Calculated properties

polar o-HfO₂ co-doped with cation-site Sc (3.12%) and anion-site H (1.56%) (stress-free, one quasi-random Hf31ScO63H cell, uniform polarization reversal through the tetragonal structure) was studied in r2SCAN+rVV10 (remark: this method missed its lab check; real films switch at far lower fields), where its homogeneous-switching coercive field from the path's steepest slope, forward equals 19.0 MV/cm and its theoretical intrinsic coercivity from the steepest slope of the polarization-reversal path, backward equals 18.4 MV/cm.
Within RPBE, RuSi in Pm3̄m, #221 (under a constant hydrostatic pressure of 4 GPa, in tension along [100], other stresses relaxed, stress and strain counted from the hydrostatic state) (remark: not checked against measurements; in r2SCAN an instability sets in before the peak) is found to have an ideal tensile strength (first maximum of the true stress) of 26.6 GPa and an engineering strain at the peak of the tensile stress–strain curve of 10 %.
Within r²SCAN, a Cl(Se)-Hᵢ pair in 2H-WSe₂ in P6₃/mmc, #194 (2H polytype, at the measured lattice, charge 0, Cs symmetry, local vibrational mode: the 3rd highest of 3, a bend or wag of H across its bonds to W and Cl) is found to have a kinetic energy distribution (KED) fraction for the H atom in the defect of 0.96, a kinetic energy fraction of the mode localized on a W neighbor at 1.61 Å from the defect H of 0.03 and an angle of the mode eigenvector to the crystallographic c axis at the defect's hydrogen atom of 88 °.
Within r2SCAN with half a core hole, an O atom (neighbours Zn at 1.89 Å (which has 4 O), Zn at 1.98 Å (4 O), In at 2.04 Å (5 O)) in a-InGaZnO (In:Ga:Zn = 1:3:2) (defect-free, quenched sample 8, 1 eV broadening, energy scale calibrated to ZnO's measured peak) (remark: not checked against measurements; a learned potential made the glass) is found to have an O K-edge absorption intensity at the top of peak 1 of 3 (as a cross section) of 0.99 Mb, an oxygen K-edge photoabsorption cross section at peak 2 of 3 of 0.77 Mb and an O K-edge absorption cross section at the 3rd of 3 peaks of 1.00 Mb.
Within HSE06 ΔSCF on r2SCAN+rVV10 geometries, a C atom (in CH3; bonded to 3 H, and to Si of the surface; one of 2 alike) of reacted InMe3 (split into CH3In (on Si) and 2 × CH3 (on Si)) on clean Si(111)(2×2), adatom–rest-atom model (coverage 0.65 per nm²) (remark: its lab check passed, but had no case like this; the real surface's full reconstruction is left out; other products may be lower) is found to have an EB(C 1s) (adsorbate-free surface E_vac = 0, calibrated to one experimental line) of 288.63 eV.
Within HSE06 on r2SCAN geometries, an O atom (bonded to 3 Ga; 2.92 Å from the defect) at interstitial H (charge -1; as a hydroxyl; nearest metals Ga at 2.2 Å, In at 2.6 Å, Ga at 2.8 Å, Ga at 2.8 Å and Ga at 3.1 Å) in amorphous In-Ga oxide (In:Ga = 1:5) (remark: such values missed their lab check; a learned potential made the glass; metals trap two of the electrons, and in HSE06 such forms are almost never as stable as charge +1; includes a lasting rearrangement of the glass) is found to have an electric quadrupole coupling constant C_Q of the O-17 nucleus of 4.62 MHz.
Within HSE, an Al(Si)-F(O) pair in ZrSiO₄ in I4₁/amd, #141 (in its lowest form at each charge) (remark: the supercell may bias an open shell's anisotropy; not checked against measurements) is found to have a slope of defect formation energy vs. (001) biaxial tensile strain, charge state -1, Fermi level at VBM of -127 meV/%, a minimum ∂E_form/∂ε over orientations, uniaxial tension along [100] with lateral relaxation, charge state -1, Fermi level at Ev of -79 meV/% and a formation energy change per unit tensile strain under [100] uniaxial stress, highest value over orientations, q = -1, EF at the valence band maximum of -43 meV/%.
A Ti atom (in C6H18N3Ti; bonded to 3 N, and to 2 O of the surface) of the adsorbed product of the step O-H* + Ti(NMe2)4 → O-Ti(NMe2)3* + HNMe2 on hydroxylated monoclinic ZrO2(-111), with 4.5 bridging OH per nm² (coverage 0.75 per nm²) was studied in PBEsol ΔSCF on r2SCAN+rVV10 geometries (remark: not checked against measurements; the product may have lower forms; less sure for a transition metal in a compound), where its core-level Ti 2p3/2 binding-energy shift (relative to Ti bonded to 4 N in gaseous Ti(NMe2)4) equals 0.25 eV.
K_i in amorphous HfSiO₄ (charge +1, Fermi level at mid-gap, mean over cells' lowest sites) was studied in r²SCAN (remark: not checked against measurements; a learned potential made the glass; the glass settled further in some cells), where its insertion energy relative to bulk K equals -3.08 eV and its dissolution energy with respect to a free K atom equals -3.93 eV.
An unsupported 2.08-nm-thick nanosheet with (0001) faces, made of Al₃Pt₂ in P3̄m1, #164 (20 atomic layers, both faces Al-terminated and cut 0.97 Å above the next Pt layer) was studied in PBEsol on rescaled r2SCAN geometries (remark: this method missed its lab check on elements' work functions), where its electron work function equals 4.29 eV.
Within r2SCAN+rVV10 with HSE06 band edges, the point defect Br(Te) in sphalerite-type CdTe (with the pure elements as reservoirs) (remark: not checked against measurements) is found to have a formation energy with the Fermi level at midgap of -0.31 eV and a preferred defect charge q with the electron chemical potential at mid-gap of 1 e.
Zn₂SnO₄ (P₄₁₂₂):W_Sn 12.5%, 1.5×10²¹ cm⁻³ (periodic array of neutral dopants, at the undoped r2SCAN lattice, no spin-orbit coupling) was studied in LAK on r2SCAN geometries (remark: not checked against measurements; dopant states pin the Fermi level, so the carrier count is an estimate), where its impurity scattering potential for electrons (rms matrix element times cell volume) at q = 0.81 Å⁻¹ and 1.69 eV from the conduction band edge equals 44 eV Å³.
Within r2SCAN+rVV10, an unsupported (111) nanosheet comprising 6 cationic layers of orthorhombic Pca21-HfO₂ (polar axis c, with 1 × (OH⁻ added on the positive face and H⁺ added on the negative face), doped with 1 Al for Hf and 1 interstitial H per 45 Å² cell, dopants in the outermost cation layer at the polarization's positive face) (remark: not checked against measurements) is found to have an average bond-vector change from doping in cation layer 1, counting from the positively polarized face of 0.38 Å, an average bond-vector change from doping in cation layer 2, counting from the positively polarized face of 0.08 Å, an average bond-vector change from doping in cation layer 3, counting from the positively polarized face of 0.02 Å, an average bond-vector change from doping in cation layer 4, counting from the positively polarized face of 0.01 Å, an average bond-vector change from doping in cation layer 5, counting from the positively polarized face of 0.00 Å and an average bond-vector change from doping in cation layer 6, counting from the positively polarized face of 0.00 Å.
the reaction Ni(CH2CHCH2)(Cp)* → Ni(cyclo[CCHCHCHCH])(CH2CHCH2)* + H* on Ni/Si-terminated NiSi(111) precovered with 2.6 N(CH3)2 per nm² (1.16 nm² cell) was studied in r2SCAN+rVV10//rev-vdW-DF2 (remark: the same calculation in rev-vdW-DF2 missed its lab check on clean surfaces' barriers; the layer rearranges into a higher form than its reference, and a lower one may exist; the barrier may be too high, as the path starts above the reactants' lowest state), where its transition-state energy relative to the adsorbed reactant equals 1.05 eV.
An O atom (bonded to 1 In, 1 Ga and 2 Zn; 3.60 Å from the defect) at an O vacancy (charge +2; the missing O was bonded to 1 In, 1 Ga and 2 Zn; nearest metals Zn at 2.1 Å, Zn at 2.3 Å, In at 2.4 Å, Ga at 2.4 Å and Zn at 3.3 Å) in a-InGaZnO (In:Ga:Zn = 2:1:3) was studied in HSE06 on r2SCAN geometries (remark: such values missed their lab check; a learned potential made the glass; the sign means little, as η is near 1), where its electric quadrupole coupling constant C_Q of the O-17 nucleus equals 1.95 MHz.
Within PW6B95-D3(BJ)//ωB97X-D3(BJ), the bimolecular gas-phase abstraction step NH₂ + Al(CH₃)₃ → NH₃ + Al(CH₂)(CH₃)₂ (remark: the same calculation in ωB97M-V missed its lab check on activation energies; the saddle lies below the separated products) is found to have a doublet TS enthalpy relative to isolated reactants (T = 298 K) of -37.0 kJ/mol.